Computed values

PBE predicts that WRu3 (space group R-3m) has a density of electronic states g(E) within roughly 0.2 eV on either side of the Fermi level of 1.492 states/eV per atom and a Fermi velocity averaged over the Fermi surface of 3.147 10⁵ m/s.
LDA (VWN) predicts that γ-ZrH has a density of electronic states g(E) within roughly 0.2 eV on either side of the Fermi level of 0.558 states/eV per atom.
r2SCAN predicts that TlAlAs2 (space group P4/mmm, no. 123) (P = 3 GPa) (remark: doubtful) has a density of electronic states g(E) within roughly 0.2 eV on either side of the Fermi level of 0.357 states/eV per atom.
PBEsol predicts that WVS2Se2 (space group P-6m2, no. 187) has a density of electronic states g(E) within roughly 0.2 eV on either side of the Fermi level of 0.461 states/eV per atom, a spin polarization near E_F of -37.72 % and a maximum local spin moment of 0.556 μB.
r2SCAN gives Ta2WOs (space group Fm-3m, no. 225) a density of electronic states g(E) within roughly 0.2 eV on either side of the Fermi level of 0.220 states/eV per atom and a Fermi velocity averaged over the Fermi surface of 4.654 10⁵ m/s.
LDA (VWN) gives Pd2Mg3 (space group P-3m1) a density of electronic states g(E) within roughly 0.2 eV on either side of the Fermi level of 0.376 states/eV per atom.
PBE gives VNiSi (space group F-43m, no. 216) a density of electronic states g(E) within roughly 0.2 eV on either side of the Fermi level of 1.325 states/eV per atom, a Fermi velocity averaged over the Fermi surface of 1.333 10⁵ m/s, a spin polarization near E_F of 84.24 % and a maximum local spin moment of 0.791 μB.
TPSS predicts that HfZn3 (space group I4/mmm) has a density of electronic states g(E) within roughly 0.2 eV on either side of the Fermi level of 0.322 states/eV per atom.
GFN1-xTB (tight binding) gives NbWS3Se (space group P3m1, no. 156) ((0001) biaxial strain, ε = -2%) a density of electronic states g(E) within roughly 0.2 eV on either side of the Fermi level of 0.749 states/eV per atom, an elastic strain energy of 7.504 meV atom⁻¹ and a mean in-plane stress (negative in compression) of -3.585 GPa.
r2SCAN+D3(BJ) gives ordered GaP0.5Sb0.5 (space group R3m, no. 160) a density of electronic states g(E) within roughly 0.2 eV on either side of the Fermi level of 0.018 states/eV per atom.
PBE gives Pd3Mg3Al2 (space group Pmm2) a density of electronic states g(E) within roughly 0.2 eV on either side of the Fermi level of 0.343 states/eV per atom.
PBE gives BaMoO3 (space group Pm-3m, no. 221) (P = 20 GPa) a density of electronic states g(E) within roughly 0.2 eV on either side of the Fermi level of 0.346 states/eV per atom.
vdW-DF-cx predicts that HfNbMo2 (space group P2/m) has a density of electronic states g(E) within roughly 0.2 eV on either side of the Fermi level of 1.054 states/eV per atom and a Fermi velocity averaged over the Fermi surface of 4.368 10⁵ m/s.
PW91 predicts that CoFe (space group Pm-3m, no. 221) has a density of electronic states g(E) within roughly 0.2 eV on either side of the Fermi level of 0.773 states/eV per atom, a Fermi velocity averaged over the Fermi surface of 3.699 10⁵ m/s, a spin polarization near E_F of -60.36 % and a maximum local spin moment of 2.667 μB. When it is measured, the ordered moment is 3.05 μB (ordered CsCl type, for Fe, approximate).
PBEsol predicts that CrTiN2 (space group R-3m) has a density of electronic states g(E) within roughly 0.2 eV on either side of the Fermi level of 0.311 states/eV per atom, a Fermi velocity averaged over the Fermi surface of 4.872 10⁵ m/s, a spin polarization near E_F of -36.30 % and a maximum local spin moment of 1.886 μB.
PBE predicts that Co2ZrSi2 (space group I4/mmm) has a density of electronic states g(E) within roughly 0.2 eV on either side of the Fermi level of 0.535 states/eV per atom, an orientationally averaged unscreened plasma frequency of 4.292 eV, a free-carrier plasma energy in the ab plane of 3.592 eV, an unscreened plasma frequency along c of 5.428 eV, an orientation-averaged ρλ product of 12.60 10⁻¹⁶ Ω m² and a basal-plane resistivity scaling figure of merit (ρ_0λ) of 16.64 10⁻¹⁶ Ω m².
revPBE predicts that AuTlTe2 (space group I-4m2, no. 119) ((001) biaxial strain, ε = -2.25%) (remark: doubtful: the average over energy may be far from the value at the Fermi level itself, and can even change the other way) has a density of electronic states g(E) within roughly 0.2 eV on either side of the Fermi level of 0.479 states/eV per atom.
PBEsol gives Co2NiAl (space group Fm-3m, no. 225) (P = 6 GPa) a density of electronic states g(E) within roughly 0.2 eV on either side of the Fermi level of 0.892 states/eV per atom, a Fermi velocity averaged over the Fermi surface of 2.114 10⁵ m/s, a spin polarization near E_F of -53.54 % and a maximum local spin moment of 0.926 μB.
PBEsol predicts that ordered Hf0.5Ti0.5Si2 (space group Amm2, no. 38) (uniaxial [100] strain of +2%) has a density of electronic states g(E) within roughly 0.2 eV on either side of the Fermi level of 0.241 states/eV per atom, an elastic strain energy of 4.496 meV atom⁻¹ and a σ (uniaxial, tension positive) of 4.890 GPa.
PBE predicts that WC-type NbN (uniaxial [0001] strain of -1%) has a density of electronic states g(E) within roughly 0.2 eV on either side of the Fermi level of 0.122 states/eV per atom, an elastic strain energy of 2.563 meV atom⁻¹ and a σ (uniaxial, tension positive) of -7.168 GPa.
PBEsol predicts that CoCuIn2 (space group P-6m2) (at 6 GPa) has a density of electronic states g(E) within roughly 0.2 eV on either side of the Fermi level of 0.669 states/eV per atom, a spin polarization near E_F of -28.60 % and a maximum local spin moment of 0.667 μB.
PBEsol gives TiMo3 (space group R-3m, no. 166) a density of electronic states g(E) within roughly 0.2 eV on either side of the Fermi level of 0.788 states/eV per atom, a Fermi velocity averaged over the Fermi surface of 5.467 10⁵ m/s, an orientationally averaged unscreened plasma frequency of 7.220 eV, a free-carrier plasma energy in the ab plane of 6.750 eV, an unscreened plasma frequency along c of 8.079 eV and an orientation-averaged ρλ product of 6.610 10⁻¹⁶ Ω m².
LDA (VWN) gives diamond-cubic Ge (space group Fd-3m) (remark: doubtful) a density of electronic states g(E) within roughly 0.2 eV on either side of the Fermi level of 0.025 states/eV per atom.
PBEsol predicts that PbSi3C2Ge2 (space group Cm, no. 8) has a density of electronic states g(E) within roughly 0.2 eV on either side of the Fermi level of 0.298 states/eV per atom.
PBE predicts that PdNiGeSi (space group Pmn21, no. 31) ((100) biaxial strain, ε = +1%) has a density of electronic states g(E) within roughly 0.2 eV on either side of the Fermi level of 0.324 states/eV per atom, an elastic strain energy of 0.841 meV atom⁻¹ and a mean in-plane stress (negative in compression) of 0.855 GPa.
LDA predicts that RuPt (space group P-6m2, no. 187) has a density of electronic states g(E) within roughly 0.2 eV on either side of the Fermi level of 1.380 states/eV per atom and a Fermi velocity averaged over the Fermi surface of 3.592 10⁵ m/s.
r2SCAN+rVV10 gives a 2D slab of MnC2N2S2 (remark: doubtful) a density of electronic states g(E) within roughly 0.2 eV on either side of the Fermi level of 0.095 states/eV per atom and a spin polarization near E_F of -100 %.
r2SCAN predicts that YPd3Ge (space group P4mm, no. 99) has a density of electronic states g(E) within roughly 0.2 eV on either side of the Fermi level of 0.525 states/eV per atom.
PBE gives RuPdZnPb (space group P4mm) a density of electronic states g(E) within roughly 0.2 eV on either side of the Fermi level of 0.424 states/eV per atom and a Fermi velocity averaged over the Fermi surface of 4.842 10⁵ m/s.
PBEsol predicts that WMo (space group Amm2) (+1.5% uniaxial strain along [010], other dimensions held) has a density of electronic states g(E) within roughly 0.2 eV on either side of the Fermi level of 0.538 states/eV per atom, an elastic strain energy of 5.272 meV atom⁻¹ and a σ (uniaxial, tension positive) of 7.418 GPa.
PBE predicts that Fe5Ni (space group R-3m, no. 166) ((11-20) biaxial strain, ε = +1.6%) (remark: doubtful: the average over energy may be far from the value at the Fermi level itself, and can even change the other way) has a density of electronic states g(E) within roughly 0.2 eV on either side of the Fermi level of 0.949 states/eV per atom and a spin polarization near E_F of -50.42 %.
revTPSS predicts that RuCoB2 (space group P21/m) has a density of electronic states g(E) within roughly 0.2 eV on either side of the Fermi level of 0.849 states/eV per atom.